Simulation summary

BEEF-vdW predicts that rhombohedral SrNiGe₂ in No. 166 has an energy of formation of -0.48 eV per atom. DFT (PBEsol) gives trigonal In₅AlP₄Sb₂ in No. 156 (remark: without LO-TO splitting) a top optical phonon of 410 cm⁻¹. r2SCAN+rVV10 gives tetragonal ZrScRu₂Co₄C₂ in No. 139 a density of states within about 0.4 eV of the Fermi level of 0.470 states/eV per atom, a spin polarisation near the Fermi level of -8.31 %, a largest spin moment on one atom of 0.874 μB and an energy of mixing from ScRuCo2C and ZrRuCo2C in the P4/mmm structure of -5.598 meV/atom. MACE-MPA-0 (machine-learned potential) predicts that triclinic MgZn₂In₂Se₆ in No. 1 (ε_biax = +2% in the (100) plane, all other strains zero) (remark: without LO-TO splitting) has a top optical phonon of 267 cm⁻¹.